Computed values

CuC4N2H4Cl2, Hg substituting for Cu in a sheet, 1 in 4 | r2SCAN meta-GGA | calculated largest spacing between adjacent energy levels near the Fermi level 1.117 eV | calculated electronic gap between occupied and empty levels 1.117 eV
Mg$_2$NbPd$_3$ intermetallic [P4/mmm], (110) face, 10.3 Å thick layer | HSE06 hybrid DFT (remark: doubtful) | density of states within about 0.2 eV of the Fermi energy 0.379 states/eV per atom
Hf4ZrS5Se5 [Cm], As substituting for Se (site 5 of 5), 1 in 10 | HSE06+D3(BJ) | energy of substitution 2.62 eV
Bi3Te2Se2 [C2/m], (110) surface, 8.3 Å film | GGA-PBEsol | density of states within about 0.2 eV of the Fermi energy 0.253 states/eV per atom
TiMo2NbC4 [C2/m] | r²SCAN+SOC (remark: doubtful: it includes the strain energy of another functional's geometry) | enthalpy of formation -0.46 eV atom⁻¹
scandium silicide Sc$_5$Si$_3$ [P6$_3$/mcm] | TM | density of states within about 0.4 eV of the Fermi energy 0.660 states/eV per atom
barium titanium oxide Ba$_2$Ti$_5$O$_9$ [P4/mmm], $\mathrm{Sr_{Ba}}$, 1 out of 4 | MS0 (remark: doubtful: it includes the strain energy of another functional's geometry) | energy of substitution -0.02 eV
Li$_3$AgCu$_2$P$_2$S$_8$ [C2] | GGA-PBEsol (remark: doubtful) | hole effective mass (harmonic mean over directions) 0.866 m_e
thallium mercury gallium fluoride TlHgGaF$_6$ [P312] | GGA-PBEsol | enthalpy of formation -2.05 eV atom⁻¹
Rh$_2$Pt intermetallic [P$\bar{3}$m1] | TM | enthalpy of formation -0.01 eV atom⁻¹
Y$_3$AgGa$_{12}$ intermetallic [P4/mmm], neutral $\mathrm{V_{Ga}}$ (site 1 of 5), 32 atoms per supercell, pure elements as reference | TM (remark: doubtful: it includes the strain energy of another functional's geometry) | formation energy E$_f$ 1.36 eV
Zr$_7$TaC$_4$N$_4$ [Pm], neutral $\mathrm{V_{C}}$ (site 3 of 4), 32 atoms per supercell | HSE06 hybrid DFT | density of states within about 0.4 eV of the Fermi energy 0.241 states/eV per atom
Pb4SnS3Se2 [Cm], Bi substituting for Se (next to 6 Pb), 1 in 6 | r2SCAN meta-GGA | lattice parameter a 14.12 angstrom | b-axis length 4.302 angstrom | cell length c 10.55 angstrom | doped-site bond distance d$_{avg}$, averaged over the 6 nearest neighbours 3.141 angstrom | change in cell volume per atom 0.896 %
manganese cobalt aluminum boride Mn$_2$CoAl$_2$B$_2$ [Cmmm], (100) face, 5.7 Å thick layer | HSE12s | density of states within about 0.2 eV of the Fermi energy 0.280 states/eV per atom | degree of spin polarisation around E$_F$ 8.82 % | highest spin moment of any atom 3.691 μ_B
YWN3 [Cmcm], (001) surface, 9.0 Å film | HSE06 hybrid DFT | calculated direct gap E$_g$,dir 2.499 eV
ordered PbHgSe$_{0.5}$S$_{1.5}$ [P3m1] | PET-MAD-S 1.6 (machine-learned potential) | C$_{44}$ 8.15 GPa | maximum phonon frequency at Γ (simulation cell) 284.9 1/cm | mixing energy relative to PbHgS$_2$ and PbHgSe$_2$ in the P3m1 structure 3.215 meV per atom | Voigt-Reuss-Hill Poisson ratio ν$_{VRH}$ 0.370 | polycrystalline longitudinal elastic wave velocity v$_l$ 2.846 km s⁻¹ | polycrystalline transverse sound velocity 1.291 km s⁻¹
yttrium tungsten oxide YWO$_4$ [C2/c], neutral $\mathrm{V_{W}}$, 24 atoms per supercell | BLYP | density of states within about 0.4 eV of the Fermi energy 0.463 states/eV per atom
Ag$_8$Ga$_3$ intermetallic [C2/m] | MACE-MPA-0 (machine-learned potential) | bulk modulus B$_0$ 71 GPa
Zn$_6$S$_3$Se$_2$Te [P3m1], neutral $\mathrm{V_{S}}$ (site 2 of 3), 36 atoms per supercell | r2SCAN meta-GGA | calculated largest spacing between adjacent energy levels near the Fermi level 0.409 eV | calculated electronic gap between occupied and empty levels 0.409 eV
ordered CdS$_{0.2}$Se$_{0.8}$ [I$\bar{4}$m2], (100) face, 4.3 Å thick layer | SCAN+rVV10 | CBM depth below vacuum 3.79 eV
LaZnAl intermetallic [C2/m], neutral $\mathrm{C_{i}}$, 24 atoms per supercell, pure elements as reference | HSE06 hybrid DFT (remark: doubtful: it includes the strain energy of another functional's geometry) | formation energy E$_f$ 1.20 eV
digallium tetraiodide [C2] | HSE06 hybrid DFT | lattice parameter a 11.11 angstrom | b-axis length 8.725 angstrom | cell length c 7.287 angstrom
PdPtAg7 [P-6] | EAM (force field) | polycrystalline transverse sound velocity 1.675 km s⁻¹ | Debye temperature (elastic) 220.3 K
C15 TiCo$_2$ [Fd$\bar{3}$m], $\mathrm{Au_{Co}}$, 1 out of 16 | HSE06 hybrid DFT | density of states within about 0.4 eV of the Fermi energy 0.457 states/eV per atom | degree of spin polarisation around E$_F$ -4.31 % | highest spin moment of any atom 1.783 μ_B